{"compound": "Po4S5O3", "space_group": "P-43m", "method": "PET-MAD-S 1.6 (machine-learned potential)", "remark": "doubtful: the cell and its end members may not have kept one structure", "energy of mixing from PoO2 and PoS2 in the Fm-3m structure [meV/atom]": 328.8}